1. bare Ru(0001) versus methylated amorphous SiO2 (a model of SiOCH), with 2.8 Si-CH3 and 1.4 OH per nm², initial uptake of tricarbonyl(trimethylenemethane)ruthenium after the inhibitor 2,2,6,6-tetramethyl-3,5-heptanedione (enol) (100 Pa; a full layer wherever it stays), precursor at 10 Pa: transition-state theory on optB88-vdW//r2SCAN+rVV10 (no better than guessing on published processes) (remark: r2SCAN+rVV10 missed its lab check on sticking probabilities; first steps on ideal surfaces, not a film's selectivity; one patch of a glass that a learned potential made; the limits are for a further step that takes 1 s or no time; the slab may have a lower form; this approach missed its lab check on selectivity; uptake on Ru(0001) is rough; uptake on SiOCH may be too low) lower limit of log10 of the uptake-rate ratio Ru(0001)/SiOCH at 250 °C -9.6, lower limit of log10 of the uptake-rate ratio Ru(0001)/SiOCH at 350 °C -8.1, upper bound for the uptake rate on Ru(0001) relative to that on SiOCH, as log10, at 250 °C -7.9, upper bound for the uptake rate on Ru(0001) relative to that on SiOCH, as log10, at 350 °C -4.6
2. pseudomorphic Mo overlayer on clean cubic TaN(100): rev-vdW-DF2 (remark: the same calculation in r2SCAN+rVV10 missed its lab check on wetting; depends on the slab's thickness, as the crystal is unstable; includes a change of the substrate itself; a soft, vacancy-free slab, unlike the real crystal; the slab's layers can slide, which moves energies by 0.2 eV) energy per atom to add ML 2, referenced to strain-free bulk metal -0.46 eV
3. monoclinic gallium sesquioxide, substitutional Ca on the Ga site, ground-state configuration in each charge state: HSEsol (remark: not checked against measurements) lowest principal value of the elastic dipole tensor for q = -1, EF = E_VBM (positive = expansive) 13.0 eV, second-largest principal value of the elastic dipole tensor Pij at q = -1 with the Fermi level at the valence band edge (positive sign for expansion) 13.8 eV, P1 in the -1 charge state for EF = Ev (elastic dipole principal values ordered P1 ≥ P2 ≥ P3, positive for dilatation of the crystal) 16.7 eV
4. the aqueous equilibrium [Ti(OH)4(H2O)2] + NO3⁻ + H⁺ ⇌ [TiO(NO3)(OH)(H2O)3] + H2O, ligand, in any protonation state: nitrate: ωB97M-V/SMD//B3LYP-D4 with no outer waters and a literature proton hydration energy (remark: not checked against measurements, and ωB97M-V/SMD's mean absolute error on binding constants is 8.1 log units) base-10 logarithm of the equilibrium constant at 25 °C 1.9, standard Gibbs free energy of reaction at 25 °C -11.0 kJ mol⁻¹